With PBEsol, we obtain for magnesium cyanamide (MgCN$_2$) [R-3m, rhombohedral] (-1.5% biaxial strain in the (11-20) plane) a mean atomic volume of 10.6 Å³/atom.
Calculations on LaMg$_2$Y [Fm-3m, cubic] with LDA yield a density of states within about 0.2 eV of the Fermi energy of 1.079 states/eV per atom and an avg. Fermi velocity v$_F$ of 2.905 10⁵ m/s.
Calculations on hcp cobalt with PET-OMat-S (machine-learned potential) (remark: without LO-TO splitting) yield a top zone-centre optical mode of 264 cm⁻¹.
Calculations on Ba$_2$OHI [P-1, triclinic] (P-1 order with 43% unlike pairs) with PBEsol (remark: doubtful: it relaxed to a cell whose proportions differ from the given one's by over 8%) yield a formation energy per atom of -1.86 eV per atom.
Calculations on Co2S [Cmcm] (+4.5% shear strain between [001] and [100]) with r2SCAN+D3(BJ) yield a density of states within about 0.2 eV of the Fermi energy of 0.874 states/eV per atom, a total energy per atom referenced to zero strain of 11.19 meV atom⁻¹ and a τ of 5.812 GPa.
Calculations on MoVSe$_3$Te [Cm, monoclinic] with rev-vdW-DF2 yield a calculated band-gap energy of 0.00 eV.
With PET-OMat-S (machine-learned potential), we obtain for GaZnTiZr [I-4m2, tetragonal] a formation energy per atom of -0.37 eV per atom.
With PBEsol, we obtain for Hf2ZrTiO8 [P-42m] (+1% biaxial strain in the (001) plane) a lattice parameter along the a axis of 5.076 Å, a lattice constant c of 5.001 Å, a D$_{calc}$ of 8.042 g/cc, a mean nearest-neighbour (NN) spacing of 1.995 Å, a shortest Zr–neighbor distance in the first coordination shell of 2.086 Å and a longest center-to-vertex distance in the Zr coordination polyhedron of 2.347 Å.
Calculations on Co$_3$Pd$_2$Mn [C2/m, monoclinic] with MACE-MPA-0 (machine-learned potential) yield a B$_0$ of 157 GPa.
With HSE06, we obtain for AlBiO3 [C2/m] a calculated band-gap energy of 3.73 eV.
With WC, we obtain for Ca$_3$PbO$_4$ [Pm-3m, cubic] a hole effective mass (harmonic mean over directions) of 0.100 m0, a G$_{VRH}$ of 62.82 GPa, a VRH-averaged elastic modulus E of 158.5 GPa, an elastic constant C$_{11}$ of 207.1 GPa and an elastic constant C$_{12}$ of 62.42 GPa.
With PBEsol, we obtain for In$_9$Ir$_2$Sr [P6/mmm, hexagonal] a formation energy per atom of -0.25 eV per atom.
Calculations on TlBiCa$_2$S$_5$ [Cmc2$_1$, orthorhombic] (at 6 GPa) with r²SCAN yield a lattice parameter along the a axis of 3.886 Å, a unit cell dimension b of 16.85 Å, a lattice constant c of 11.94 Å, a D$_{calc}$ of 5.553 g/cc, a mean nearest-neighbour (NN) spacing of 2.630 Å and a ⟨d⟩ from the Tl site to its 5 NNs of 2.619 Å.
With rVV10, we obtain for Sn$_6$H$_{16}$O$_4$P$_2$ [P-1, triclinic] (-0.75% biaxial strain in the (100) plane) (remark: doubtful: it relaxed to a cell whose proportions differ from the given one's by over 8%) a hole effective mass (harmonic mean over directions) of 1.344 m0, a total energy per atom referenced to zero strain of 0.140 meV atom⁻¹ and a mean biaxial stress (tension positive) of -0.206 GPa.
With r²SCAN, we obtain for MnGe$_4$Se$_5$ [Immm, orthorhombic] a formation energy per atom of -0.28 eV per atom.
With PBE0, we obtain for copper niobate (CuNb$_2$O$_6$) [C2/m, monoclinic] (remark: not the ground state) a calculated band-gap energy of 4.19 eV. Experimentally, CuNb2O6 (phase not stated) has a band gap of 1.9 eV (powder, p-type, solution combustion synthesis, calcined at 600 C).